First-principles data

MACE-MPA-0 (machine-learned potential) run on TaPd2Au6 [C2/m] (remark: without LO-TO splitting) finished: ω_max(Γ) = 154 1/cm
DFT-r2SCAN run on AuMnZn₆ [P4/mmm], Ag at the Zn position (next to 4 Mn and 8 Zn), x_Ag = 8.33% finished: DOS within ~0.4 eV of E_F = 0.291 states/eV per atom, electron spin polarization in an energy window around E_F = -22.73 %, total spin magnetic moment of the cell = 6.881 Bohr magnetons, max. atomic spin moment m_s = 3.587 Bohr magnetons
DFT-HSE06 run on Au₉Ba₃Sn₂ [C2/m], neutral vacancy on the Ba sublattice (18-fold site), simulation box of 28 atoms finished: DOS within ~0.4 eV of E_F = 0.325 states/eV per atom
r2SCAN+rVV10 run on AsIn₄PSb₂(11-20) [P3m1], film thickness 6.6 Å (remark: doubtful: it includes the strain energy of another functional's geometry) finished: E_surf = 0.6 J m⁻²
r2SCAN+D3(BJ)-ATM run on Cs₂Se₄Sn₂Sr [C2/m], neutral Sn antisite on the Se site (7-fold site), simulation box of 27 atoms finished: total spin magnetic moment of the cell = 2 Bohr magnetons, max. atomic spin moment m_s = 0.641 Bohr magnetons
DFT (LDA) run on KGaSe2 [C2/c], (001) surface, 21.4 Å film finished: ionization potential = 5.5 eV
DFT-r2SCAN run on Cd3Zn5S6Te2 [P3m1], I substituting for S (site 2 of 6), 1 in 18 finished: energy of substitution = 1.9 eV
DFT-r2SCAN run on Mo₂NbV₆(001) [C2/m], film thickness 8.7 Å finished: E_surf = 2.9 J m⁻²